Simulation summary

Calculations on Eu₃GaO (space group Pm3̄m, No. 221) (uniaxial [111] strain of +3%) with r²SCAN+rVV10 yield a magnetic moment of 4.2 μB/atom.

With r²SCAN, we obtain for YMn₃Nb₃Ge₆ (space group P6mm, No. 183) ((0001) plane strained biaxially by -0.8%) a magnetic moment of 0.5 μB/atom.